| crystal | symmetry | functional | mass density [g/cm3] | average nearest-neighbor distance ⟨dNN⟩ [angstrom] | a-axis lattice constant [angstrom] | c lattice constant [angstrom] | ⟨d⟩ from the Pd site to its 12 NNs [angstrom] |
|---|---|---|---|---|---|---|---|
| Al₂PdV | P4/mmm | DFT (r2SCAN) | 6.190 | 2.669 | 4.016 | 3.515 | 2.726 |